Calculated properties

crystal  case  theory  remark  relative energy of the transition state (zero: separated neutral dangling bond and NH3 gas molecule) [eV]
a Si dangling bond (backed by three O) near the interface of SiO2 on Si(001)  3.1 Å into the amorphous SiO2 from interface 1, total charge 0, reaction: Si• + NH3 → Si-NH2 + H  HISS  one path at one site in one model; the bonds that change differ from those named; not checked against measurements  0.15